Calculated properties

* oxygen vacancy in amorphous In–Ga–Zn–O (In:Ga:Zn = 1:3:2), O-site coordination 1 In + 1 Ga + 2 Zn, mean of 3 sites: hybrid DFT (HSE06) (remark: a learned potential made the glass; not checked against measurements) lowest single-hop vacancy migration barrier, charge +2 0.56 eV